Formula  Case  Method  Remark  Result
amorphous In-Ga-Zn oxide (In:Ga:Zn = 2:1:2)  In atom (bonded to 6 O; 2.70 Å from the defect) at an O vacancy (charge +2; the missing O was bonded to 3 In and 1 Zn; nearest metals In at 2.1 Å, Zn at 2.1 Å, In at 2.3 Å, In at 2.7 Å and In at 3.3 Å)  LAK on r2SCAN geometries  such values missed their lab check, which had only other elements; a learned potential made the glass  quadrupole coupling C_Q of ¹¹⁵In -254 MHz
amorphous 5:1:3 indium-gallium-zinc oxide  In atom (bonded to 5 O; 3.58 Å from the defect) at interstitial H (charge +1; as a hydroxyl; nearest metals In at 2.5 Å, In at 2.5 Å, In at 3.0 Å, In at 3.0 Å and In at 3.0 Å)  HSE06 on r2SCAN geometries  such values missed their lab check, which had only other elements; a learned potential made the glass  quadrupole coupling C_Q of ¹¹⁵In 252 MHz
low-density amorphous InGaZnO₄ (5.24 g/cm³)  In atom (bonded to 5 O; 3.43 Å from the defect) at an O vacancy (charge +2; the missing O was bonded to 2 In and 1 Ga; nearest metals In at 2.4 Å, Ga at 2.5 Å, In at 2.6 Å, Ga at 3.2 Å and In at 3.4 Å)  HSE06 on r2SCAN geometries  such values missed their lab check, which had only other elements; a learned potential made the glass  quadrupole coupling C_Q of ¹¹⁵In 197 MHz
amorphous In-Ga oxide (In:Ga = 3:1)  In atom (bonded to 6 O; to 5 O without the defect; 3.87 Å from the defect) at an O vacancy (charge 0; the missing O was bonded to 3 In and 1 Ga; nearest metals In at 1.9 Å, In at 2.2 Å, In at 2.5 Å, Ga at 3.1 Å and Ga at 3.5 Å)  LAK on r2SCAN geometries  such values missed their lab check, which had only other elements; a learned potential made the glass; it may ionize in a larger cell; includes a lasting rearrangement of the glass; the sign means little, as η is near 1  quadrupole coupling C_Q of ¹¹⁵In 218 MHz
amorphous In-Ga-Zn oxide (In:Ga:Zn = 4:2:3)  In atom (bonded to 5 O; 3.23 Å from the defect) at an O vacancy holding one H (charge +1; as H on metal; the missing O was bonded to 3 In; nearest metals In at 2.1 Å, In at 2.2 Å, In at 2.4 Å, In at 3.1 Å and In at 3.2 Å)  HSE06 on r2SCAN geometries  such values missed their lab check, which had only other elements; a learned potential made the glass  quadrupole coupling C_Q of ¹¹⁵In -111 MHz
amorphous 3:2:1 indium-gallium-zinc oxide  In atom (bonded to 5 O; 2.62 Å from the defect) at an O vacancy (charge +2; the missing O was bonded to 2 In and 1 Ga; nearest metals In at 2.2 Å, Ga at 2.3 Å, In at 2.6 Å, In at 3.0 Å and Ga at 3.4 Å)  r2SCAN meta-GGA  such values missed their lab check, which had only other elements; a learned potential made the glass  quadrupole coupling C_Q of ¹¹⁵In -510 MHz; field-gradient asymmetry η 0.52
amorphous In-Ga-Zn oxide (In:Ga:Zn = 4:1:1)  In atom (bonded to 5 O; 3.80 Å from the defect) at an O vacancy (charge 0; the missing O was bonded to 1 In, 1 Ga and 2 Zn; nearest metals Ga at 1.6 Å, In at 1.7 Å, Zn at 2.4 Å, Zn at 2.5 Å and Zn at 3.5 Å)  LAK on r2SCAN geometries  such values missed their lab check, which had only other elements; a learned potential made the glass  quadrupole coupling C_Q of ¹¹⁵In 61 MHz
a-In₂O₃  In atom (bonded to 5 O; to 6 O without the defect; 2.14 Å from the defect) at an O vacancy (charge 0; the missing O was bonded to 4 In; nearest metals In at 1.6 Å, In at 2.1 Å, In at 2.1 Å and In at 2.7 Å)  HSE06 on r2SCAN geometries  such values missed their lab check, which had only other elements; a learned potential made the glass; it may ionize in a larger cell  quadrupole coupling C_Q of ¹¹⁵In 177 MHz
amorphous In-Ga-Zn oxide (In:Ga:Zn = 5:1:6)  In atom (bonded to 5 O; 3.37 Å from the defect) at an O vacancy (charge 0; the missing O was bonded to 3 In; nearest metals In at 1.3 Å, In at 2.2 Å, In at 3.0 Å, Zn at 3.3 Å and In at 3.3 Å)  HSE06 on r2SCAN geometries  such values missed their lab check, which had only other elements; a learned potential made the glass; includes a lasting rearrangement of the glass; the sign means little, as η is near 1  quadrupole coupling C_Q of ¹¹⁵In -157 MHz
amorphous 1:1:2 indium-gallium-zinc oxide  In atom (neighbours O at 2.17, 2.24, 2.27, 2.31 and 2.37 Å; H at 1.76 Å; nearest metal In at 3.33 Å; 1.76 Å from the defect) at an O vacancy holding two H (charge 0; as two H on metals; the missing O was bonded to 2 In and 2 Zn; nearest metals Zn at 1.8 Å, In at 2.2 Å, In at 2.4 Å, Zn at 3.0 Å and Ga at 3.4 Å)  HSE06 on r2SCAN geometries  such values missed their lab check, which had only other elements; a learned potential made the glass  quadrupole coupling C_Q of ¹¹⁵In -362 MHz; field-gradient asymmetry η 0.38
amorphous In-Ga-O with In:Ga = 1:1  In atom (bonded to 5 O; 3.25 Å from the defect) at an O vacancy holding one H (charge -1; as H on metal; the missing O was bonded to 3 In; nearest metals In at 1.7 Å, In at 1.9 Å, In at 2.4 Å, Ga at 3.4 Å and In at 3.4 Å)  r2SCAN meta-GGA  such values missed their lab check, which had only other elements; a learned potential made the glass; metals trap two of the electrons, and in HSE06 such forms are almost never as stable as charge +1  quadrupole coupling C_Q of ¹¹⁵In 160 MHz; field-gradient asymmetry η 0.87
amorphous In-Zn-O with In:Zn = 2:1  In atom (bonded to 4 O and 1 H; to 5 O without the defect; 2.17 Å from the defect) at an O vacancy holding one H (charge +1; as H on metal; the missing O was bonded to 4 In; nearest metals In at 2.1 Å, In at 2.2 Å, In at 2.6 Å, In at 3.0 Å and In at 3.5 Å)  HSE06 on r2SCAN geometries  such values missed their lab check, which had only other elements; a learned potential made the glass  quadrupole coupling C_Q of ¹¹⁵In 159 MHz
amorphous In-Zn-O with In:Zn = 1:1  In atom (bonded to 5 O at 2.06 to 2.31 Å), defect-free, quenched sample 4  r2SCAN with semicore states  such values missed their lab check, which had only other elements; a learned potential made the glass  quadrupole coupling C_Q of ¹¹⁵In 219 MHz
amorphous 2:3:1 indium-gallium-zinc oxide  In atom (bonded to 7 O; to 6 O without the defect; 3.94 Å from the defect) at interstitial H (charge -1; as H on metal; nearest metals Ga at 1.6 Å, In at 2.2 Å, Ga at 3.0 Å, Zn at 3.0 Å and Ga at 3.3 Å)  r2SCAN meta-GGA  such values missed their lab check, which had only other elements; a learned potential made the glass; usually not the lowest form at this charge; includes a lasting rearrangement of the glass  quadrupole coupling C_Q of ¹¹⁵In -298 MHz; field-gradient asymmetry η 0.41
amorphous 3:1:1 indium-gallium-zinc oxide  In atom (bonded to 6 O; 3.55 Å from the defect) at interstitial H (charge -1; as H on metal; nearest metals In at 1.7 Å, In at 2.1 Å, In at 3.1 Å, In at 3.5 Å and Ga at 4.0 Å)  r2SCAN meta-GGA  such values missed their lab check, which had only other elements; a learned potential made the glass; usually not the lowest form at this charge; includes a lasting rearrangement of the glass; the sign means little, as η is near 1  quadrupole coupling C_Q of ¹¹⁵In -173 MHz; field-gradient asymmetry η 0.99
amorphous In-Ga-Zn oxide (In:Ga:Zn = 3:1:2)  In atom (bonded to 5 O; 2.58 Å from the defect) at interstitial H (charge +1; as a hydroxyl; nearest metals Ga at 2.4 Å, In at 2.6 Å, In at 2.6 Å, Zn at 2.7 Å and In at 2.8 Å)  r2SCAN meta-GGA  such values missed their lab check, which had only other elements; a learned potential made the glass; the sign means little, as η is near 1  quadrupole coupling C_Q of ¹¹⁵In 165 MHz; field-gradient asymmetry η 0.99